Simulation summary

Crystal  Space group  Method  Result
AlB$_{3}$P$_{3}$Sb  Cm  SevenNet-l3i5 (machine-learned potential)  G$_{VRH}$ 65.74 GPa; Young's modulus (Voigt–Reuss–Hill average) 166.3 GPa; Poisson's ratio from the Hill-averaged bulk and shear moduli 0.265; theoretical Vickers hardness (H$_{v}$, empirical model) 9.927 GPa; longitudinal wave speed c$_{L}$ in a polycrystal 7.380 km s⁻¹; shear sound speed (polycrystalline) 4.176 km s⁻¹
Mo$_{3}$Nb$_{6}$W  Amm2  PET-OMAD-S (machine-learned potential)  G$_{VRH}$ 54.61 GPa; Young's modulus (Voigt–Reuss–Hill average) 149.5 GPa; largest normal-mode wavenumber at the simulation cell's Brillouin-zone center 229.7 cm^-1; excess enthalpy over a mechanical mixture of I4/mmm Nb$_{3}$Mo$_{2}$ and I4/mmm Nb$_{3}$W$_{2}$ -0.047 meV/atom; Poisson's ratio from the Hill-averaged bulk and shear moduli 0.369; longitudinal wave speed c$_{L}$ in a polycrystal 5.054 km s⁻¹
AgF$_{6}$GaRb$_{2}$  P$\bar{3}$m1  PET-MAD-S 1.6 (machine-learned potential)  G$_{VRH}$ 9.90 GPa; Young's modulus (Voigt–Reuss–Hill average) 25.72 GPa; C11 37.10 GPa; C12 12.48 GPa; C13 4.68 GPa; C33 80.40 GPa
HfMnRu$_{2}$  P4/mmm  MACE-MPA-0 (machine-learned potential)  G$_{VRH}$ 111.0 GPa; Young's modulus (Voigt–Reuss–Hill average) 281.8 GPa; C11 337.1 GPa; C12 124.8 GPa; C13 141.4 GPa; C33 342.7 GPa
In$_{2}$O$_{5}$Sn  Cmcm  PET-OMAD-S (machine-learned potential)  G$_{VRH}$ 49.27 GPa; Young's modulus (Voigt–Reuss–Hill average) 132.9 GPa; Poisson's ratio from the Hill-averaged bulk and shear moduli 0.349; longitudinal wave speed c$_{L}$ in a polycrystal 5.825 km s⁻¹; shear sound speed (polycrystalline) 2.807 km s⁻¹; Debye temperature (elastic) 387.8 K
SrCaLa2Cu  P4/mmm  MACE-MPA-0 (machine-learned potential)  G$_{VRH}$ 10.72 GPa; Young's modulus (Voigt–Reuss–Hill average) 28.44 GPa; C11 42.81 GPa; C12 25.85 GPa; C13 17.57 GPa; C33 39.38 GPa
YNb2Al4  I4/mmm  MACE-MPA-0 (machine-learned potential)  G$_{VRH}$ 65.59 GPa; Young's modulus (Voigt–Reuss–Hill average) 164.8 GPa; C11 171.2 GPa; C12 77.88 GPa; C13 70.15 GPa; C33 245.3 GPa
Ga$_{5}$InSe$_{3}$Te$_{3}$  Cm  PET-OMAD-S+D3(BJ) (machine-learned potential)  G$_{VRH}$ 17.87 GPa; Young's modulus (Voigt–Reuss–Hill average) 44.92 GPa; Poisson's ratio from the Hill-averaged bulk and shear moduli 0.257
AgSScSe  R$\bar{3}$m  DFT (PBEsol)  G$_{VRH}$ 13.44 GPa; Young's modulus (Voigt–Reuss–Hill average) 38.11 GPa; C11 89.98 GPa; C12 80.89 GPa; C13 61.17 GPa
AlCu$_{2}$S$_{4}$Tl  I$\bar{4}$  SevenNet-l3i5 (machine-learned potential)  G$_{VRH}$ 22.18 GPa; Young's modulus (Voigt–Reuss–Hill average) 60.07 GPa; C11 87.20 GPa; C12 57.46 GPa; C13 59.98 GPa; C33 89.42 GPa
CuMo$_{5}$NbPt  Pmm2  PET-MAD-S 1.6 (machine-learned potential)  G$_{VRH}$ 87.95 GPa; Young's modulus (Voigt–Reuss–Hill average) 230.3 GPa; Poisson's ratio from the Hill-averaged bulk and shear moduli 0.309; longitudinal wave speed c$_{L}$ in a polycrystal 5.321 km s⁻¹; shear sound speed (polycrystalline) 2.795 km s⁻¹; Debye temperature (elastic) 374.6 K
Ta$_{2}$TiW$_{4}$  R$\bar{3}$m  EAM (force field)  G$_{VRH}$ 102.7 GPa; Young's modulus (Voigt–Reuss–Hill average) 267.2 GPa; C11 380.1 GPa; C12 160.6 GPa; C13 140.0 GPa; C33 370.4 GPa
PtSiTi  P$\bar{6}$2m  PET-OMat-S (machine-learned potential)  G$_{VRH}$ 77.89 GPa; Young's modulus (Voigt–Reuss–Hill average) 204.7 GPa; C11 293.3 GPa; C12 135.5 GPa; C13 141.1 GPa; C33 236.8 GPa
K$_{3}$NbO$_{4}$  I4/mmm  DFT (r2SCAN)  G$_{VRH}$ 38.17 GPa; Young's modulus (Voigt–Reuss–Hill average) 97.28 GPa; C11 165.0 GPa; C12 56.06 GPa; C13 42.18 GPa
GePbSi$_{6}$  Amm2  PET-OMat-S (machine-learned potential)  G$_{VRH}$ 41.20 GPa; Young's modulus (Voigt–Reuss–Hill average) 103.0 GPa; Poisson's ratio from the Hill-averaged bulk and shear moduli 0.250; longitudinal wave speed c$_{L}$ in a polycrystal 5.525 km s⁻¹; shear sound speed (polycrystalline) 3.190 km s⁻¹; Debye temperature (elastic) 370.8 K
GeNTi$_{2}$  P6$_{3}$/mmc  SevenNet-l3i5 (machine-learned potential)  G$_{VRH}$ 72.48 GPa; Young's modulus (Voigt–Reuss–Hill average) 189.1 GPa; C11 259.6 GPa; C12 99.38 GPa; C13 115.4 GPa; C33 273.3 GPa